Computed values

## one S atom on free-standing monolayer 1H-MoS2 with two S vacancies, one in each face and as close as they can be, at the transition state for passing through
r2SCAN+rVV10 results
remark: bonds of the sheet break open; changing places with one of the sheet's atoms may be far easier
theoretical gap between the filled and empty levels at Γ (in a periodic sheet of 79 atoms): 1.05 eV